Calculated properties

Formula  Space group  Theory  Density of states within about 0.2 eV of the Fermi level [states/eV per atom]
tetragonal Pt2CaBP  I4mm  MS-B86bl  0.427